DFT results

monoclinic ZrO$_2$ (#14), $\mathrm{Al_{Zr}}$–$\mathrm{Cl_{O}}$, charge -1, spin 1/2, on the O site with 3 Zr at a mean 2.09 Å, about C1 symmetry, nucleus: Zr with 7 O at 2.07 to 2.27 Å, 3.19 Å from the atom with the most spin | PBEsol on HSE06 geometries (remark: not checked against measurements) | quadrupole coupling eQVzz/h of ⁹¹Zr -12.4 MHz